HSE06 on r2SCAN geometries predicts that a Ga atom (bonded to 5 O; 3.86 Å from the defect) at an O vacancy (charge 0; the missing O was bonded to 3 Ga; nearest metals Ga at 1.6 Å, Ga at 1.6 Å, Ga at 1.9 Å, Ga at 3.4 Å and Ga at 3.5 Å) in Ga2O3 (amorphous) (remark: such values missed their lab check; a learned potential made the glass) has a quadrupole interaction constant C_Q of the ⁷¹Ga nucleus of 25.9 MHz. PBEsol on r2SCAN+rVV10 geometries gives a free-standing (010) film of 6 cation layers cut from monoclinic (P21/c) ZrO2 (with 1 NH3 taken up on each face per 27 Å² cell) (remark: not checked against measurements) a surface formation energy (mean of both faces, relative to the crystal and free NH3 at 0 K) of 0.90 J m-2, an energy with respect to the bulk monoclinic (P21/c) phase and isolated NH3 at 0 K of 251.3 meV per cation and an integral adsorption energy per NH3, starting from the uncovered film (negative for exothermic uptake) of -0.719 eV.